* NbSi4CGe4 (R3m, #160): MACE-MPA-0 (machine-learned potential) ΔH_f 0.26 eV/atom
* RuNi3Si4 (Pm): r²SCAN (remark: doubtful: it includes the strain energy of another functional's geometry) ΔH_f -0.52 eV/atom
* ZrHfO4 (P4/mmm): r²SCAN (remark: doubtful: it includes the strain energy of another functional's geometry) ΔH_f -3.80 eV/atom
* rammelsbergite (nickel diarsenide) (Pnnm, #58): GGA-PBE ΔH_f -0.23 eV/atom
* GaIn3P4 (R3m, #160): PET-OMAD-S (machine-learned potential) ΔH_f -0.23 eV/atom
* YNbO4 (yttrium niobate) (P2/c, #13), relaxed from P2/c: GGA-PBEsol (remark: doubtful: it includes the strain energy of another functional's geometry) ΔH_f -3.27 eV/atom
* Ba2FeNbO6 (barium iron niobate) (Amm2, #38): GGA-PBE ΔH_f -2.50 eV/atom
* Cd3MgO4 (Pm, #6): GGA-PBEsol ΔH_f -1.43 eV/atom
* SrSbBr (Fdd2, #43): GGA-PBEsol ΔH_f -0.97 eV/atom
* Ga7AlN2P6 (R3m): r²SCAN ΔH_f -0.42 eV/atom
* VTiCrN3 (P-3m1, #164): DFT-LDA (remark: doubtful: it includes the strain energy of another functional's geometry) ΔH_f -1.39 eV/atom
* SnCd4Se5 (I4/mmm, #139): PET-OMat-S (machine-learned potential) ΔH_f -0.47 eV/atom
* FeLi2Te2 (P-4m2, #115): WC (remark: not the ground state; doubtful: it includes the strain energy of another functional's geometry) ΔH_f -0.41 eV/atom
* Sn2MgO3 (P3m1, #156): RPBE (remark: doubtful: it includes the strain energy of another functional's geometry) ΔH_f -1.30 eV/atom
* ZnMgCl4 (P-4m2, #115): DFT-LDA (remark: doubtful: it includes the strain energy of another functional's geometry) ΔH_f -1.62 eV/atom
* AlNbO4 (aluminum niobate) (P-421m, #113): GGA-PBEsol (remark: doubtful) ΔH_f -2.76 eV/atom